At the PET-MAD-S 1.6 (machine-learned potential) level, ordered Zn$_{0.5}$Cd$_{0.5}$CO$_{3}$ [R$\bar{3}$] shows a ΔH$_{mix}$ relative to CdCO$_{3}$ (R$\bar{3}$c) and ZnCO$_{3}$ (R$\bar{3}$c) of -1.738 meV per atom. According to PBEsol+D3(BJ), LiCuCl2 [P3m1] has a computed E$_{gap}$ of 0.97 eV. According to PET-OMat-S (machine-learned potential), Cd$_{3}$CoS$_{4}$ [Amm2] has a volume per atom of 24.0 Å3/atom. According to PET-MAD-S 1.6 (machine-learned potential), Ni2AgSn [Fm-3m] has a volume per atom of 14.5 Å3/atom. At the HSE06@PBE level, ordered Hf$_{0.5}$Zr$_{0.5}$O$_{2}$ [Pmmn] shows a computed direct band gap of 6.209 eV. At the r2SCAN level, a neutral H interstitial in LiAlO2 [P41212] (32-atom cell, from the pure elements) (remark: doubtful: it includes the strain energy of another functional's geometry) shows a formation energy E$_{f}$ of 4.02 eV. At the SCAN level, a substitutional Sc impurity at the Hf site in C14 HfAl$_{2}$ [P6$_{3}$/mmc] (1/12 substitution) (remark: doubtful: it includes the strain energy of another functional's geometry) shows a substitution energy E$_{sub}$ of 0.01 eV. At the r2SCAN+D3(BJ) level, a substitutional Bi impurity at the Zn site in ordered Mg$_{0.6}$Zn$_{0.4}$O [R$\bar{3}$m] (1/14 substitution) shows a substitution energy E$_{sub}$ of 5.28 eV. According to WC, a substitutional S impurity at the P site (next to 1 Al and 3 Ga) in Ga$_{2}$AlP$_{2}$Sb [P3m1] (1/8 substitution) (remark: doubtful: it includes the strain energy of another functional's geometry) has a substitution energy E$_{sub}$ of 0.04 eV. At the PBEsol level, the (10$\bar{1}$0) face of zincite (zinc(II) oxide) (5.6 Å thick) shows a surface energy per unit area of 0.92 J/m^2. According to r2SCAN, a neutral Si monovacancy (site 6 of 6) in SnSi$_{11}$ [P$\bar{4}$m2] (cell size N$_{atoms}$ = 24) has a computed HOMO-LUMO gap of 0.000 eV. At the PBE+D3 level, the (100) surface of SnCO4 [I-4] (7.3 Å film) shows a computed direct band gap of 2.447 eV. According to r2SCAN, Te substituting for P in NbFeP [F-43m] (12.5% Te) has a lattice parameter a of 5.583 Å, an average distance from the impurity site to the 4 nearest atoms of 2.473 Å and an atomic volume change ΔΩ/Ω$_{0}$ of 3.081 %. According to PET-OMAD-S (machine-learned potential), In4AlP5 [I-4] has a volume per atom of 24.3 Å3/atom. According to PBEsol, a neutral Nb monovacancy in Ta$_{2}$NbC$_{3}$ [P$\bar{3}$m1] (24-atom supercell, elemental reference states) has a formation energy E$_{f}$ of 4.76 eV. According to MACE-MPA-0 (machine-learned potential), the (11$\bar{2}$0) face of Pb$_{3}$CdTe$_{4}$ [R$\bar{3}$m] (6.7 Å thick) has a surface energy per unit area of 0.29 J/m^2.